Simulation summary

Calculations on W5Si3(110) on a trigonal SiO2(10-11) substrate, fit 2 with r²SCAN+rVV10 with HSE06 band edges (remark: this method failed a lab check: a barrier's change between two metals on one substrate) yield an electron Schottky barrier of 4.33 eV and a hole Schottky barrier of 3.53 eV.
Calculations on Au(100) on a RbF(100) substrate with r²SCAN+rVV10 with HSE06 band edges (remark: this method failed a lab check: a barrier's change between two metals on one substrate) yield an electron Schottky barrier of 4.07 eV and a hole Schottky barrier of 3.67 eV.
Calculations on Mo2N(001) on a Ba2SnO4(001) substrate with r²SCAN+rVV10 with HSE06 band edges (remark: this method failed a lab check: a barrier's change between two metals on one substrate) yield an electron Schottky barrier of 0.384 eV and a hole Schottky barrier of 4.04 eV.
Calculations on Sb2Te3 monolayer contacted by Tl(0001) with r²SCAN+rVV10 with HSE06 band edges (remark: this method failed a lab check: a barrier's change between two contacts, against spectra) yield an electron Schottky barrier of -0.329 eV and a hole Schottky barrier of 1.06 eV.
With r²SCAN+rVV10 with HSE06 band edges, we obtain for CoGa(110) on a BaTe(100) substrate, fit 2 (remark: this method failed a lab check: a barrier's change between two metals on one substrate) an electron Schottky barrier of 0.496 eV and a hole Schottky barrier of 1.55 eV.
With r²SCAN+rVV10 with HSE06 band edges, we obtain for Au(110) on a ZnWO4(010) substrate, fit 4 (remark: this method failed a lab check: a barrier's change between two metals on one substrate) an electron Schottky barrier of 1.10 eV and a hole Schottky barrier of 3.25 eV.
Calculations on I4/mmm MoSi2(101) on R-3c NaNO3(0001) with r²SCAN+rVV10 with HSE06 band edges (remark: this method failed a lab check: a barrier's change between two metals on one substrate) yield an electron Schottky barrier of 0.592 eV and a hole Schottky barrier of 4.54 eV.
With r²SCAN with HSE06 band edges, we obtain for the NiGa/InGaAs2(001) interface (remark: this method failed a lab check: a barrier's change between two contacts on one III–V crystal; this method failed a lab check: a barrier's change between two nitrides or other such compounds on Si or Ge) an electron Schottky barrier of 0.0784 eV and a hole Schottky barrier of 0.440 eV.
With r²SCAN+rVV10 with HSE06 band edges, we obtain for Ac(100) on a SrSe(100) substrate (remark: this method failed a lab check: a barrier's change between two metals on one substrate) an electron Schottky barrier of 0.199 eV and a hole Schottky barrier of 2.74 eV.
With r²SCAN+rVV10 with HSE06 band edges, we obtain for Bi4Se3(0001) on a cubic LaAlO3(110) substrate (remark: this method failed a lab check: a barrier's change between two metals on one substrate) an electron Schottky barrier of 2.04 eV and a hole Schottky barrier of 2.83 eV.
With r²SCAN+rVV10 with HSE06 band edges, we obtain for HoMg(100) on a RuSe2(100) substrate (remark: this method failed a lab check: a barrier's change between two metals on one substrate; 4f levels left out) an electron Schottky barrier of -0.0547 eV and a hole Schottky barrier of 1.28 eV.
With r²SCAN+rVV10 with HSE06 band edges, we obtain for Ag(111) on a LaTaO4(100) substrate, fit 3 (remark: this method failed a lab check: a barrier's change between two metals on one substrate) an electron Schottky barrier of 1.50 eV and a hole Schottky barrier of 3.50 eV.
Calculations on WS2 monolayer contacted by Al(110) with r²SCAN+rVV10 with HSE06 band edges (remark: this method failed a lab check: a barrier's change between two contacts, against spectra) yield an electron Schottky barrier of 0.333 eV and a hole Schottky barrier of 1.73 eV.
With r²SCAN+rVV10 with HSE06 band edges, we obtain for Ta(100) on a SrGd2O4(001) substrate (remark: this method failed a lab check: a barrier's change between two metals on one substrate; 4f levels left out) an electron Schottky barrier of 0.778 eV and a hole Schottky barrier of 4.31 eV.
Calculations on Ti2AlN(0001) on a Li3Sb(111) substrate with r²SCAN+rVV10 with HSE06 band edges (remark: this method failed a lab check: a barrier's change between two metals on one substrate) yield an electron Schottky barrier of -0.109 eV and a hole Schottky barrier of 1.14 eV.
Calculations on BaNbO3(111) on an Al5C3N(0001) substrate with r²SCAN+rVV10 with HSE06 band edges (remark: this method failed a lab check: a barrier's change between two metals on one substrate) yield an electron Schottky barrier of 0.0791 eV and a hole Schottky barrier of 2.22 eV.
Calculations on P-3m1 Sb2Te(0001) on P63mc CdS(11-20) with r²SCAN+rVV10 with HSE06 band edges (remark: this method failed a lab check: a barrier's change between two metals on one substrate) yield an electron Schottky barrier of 0.509 eV and a hole Schottky barrier of 1.68 eV.
With r²SCAN+rVV10 with HSE06 band edges, we obtain for RuO2(101) on a Pr2O2Se(0001) substrate, fit 2 (remark: this method failed a lab check: a barrier's change between two metals on one substrate; 4f levels left out) an electron Schottky barrier of 1.99 eV and a hole Schottky barrier of 1.01 eV.
With r²SCAN+rVV10 with HSE06 band edges, we obtain for Cu(100) on a LiNbO3(11-20) substrate, fit 2 (remark: this method failed a lab check: a barrier's change between two metals on one substrate) an electron Schottky barrier of 0.727 eV and a hole Schottky barrier of 4.31 eV.
Calculations on PtS2 monolayer contacted by NiAl(110) with r²SCAN+rVV10 with HSE06 band edges (remark: the sheet didn't stay whole; this method failed a lab check: a barrier's change between two contacts, against spectra) yield an electron Schottky barrier of 1.26 eV and a hole Schottky barrier of 1.39 eV.
With r²SCAN+rVV10 with HSE06 band edges, we obtain for Fd-3m MgCu2(100) on Fm-3m SrF2(111) (remark: this method failed a lab check: a barrier's change between two metals on one substrate) an electron Schottky barrier of 1.94 eV and a hole Schottky barrier of 7.13 eV.
With r²SCAN with HSE06 band edges, we obtain for the Sb/ZnTe(110) interface (remark: this method failed a lab check: a barrier's change between two contacts on one III–V crystal; this method failed a lab check: a barrier's change between two nitrides or other such compounds on Si or Ge) an electron Schottky barrier of 1.22 eV and a hole Schottky barrier of 0.736 eV.
With r²SCAN+rVV10 with HSE06 band edges, we obtain for ZrRu(100) on a WO3(001) substrate (remark: this method failed a lab check: a barrier's change between two metals on one substrate) an electron Schottky barrier of -0.962 eV and a hole Schottky barrier of 2.63 eV.
With r²SCAN with hybrid band edges, we obtain for the a-SiO1.71N0.19/4H-SiC interface (remark: a learned potential made the glass; this method failed a lab check: barrier for electrons) an electron barrier height of 3.14 eV.